| compound | case | method | ground-state partial charge on hafnium from Bader analysis [e] | change in Hf Bader charge relative to the perfect crystal [e] |
|---|---|---|---|---|
| m-HfO2 | As_Hf, charge +1, atom: Hf with 7 O at 2.03 to 2.28 Å, 3.8 Å from the defect | r2SCAN | 2.66 | 0.01 |